Compound	Symmetry	Method	Remark	Result
Mn6SSe2Te3	Pm	HISS	not the ground state	magnetic moment per atom 2.50 Bohr magnetons per atom
MgMnC2O6	R-3	DFT-r2SCAN	-	lowest ω_opt(Γ) (< 0 if imaginary) 177.6 1/cm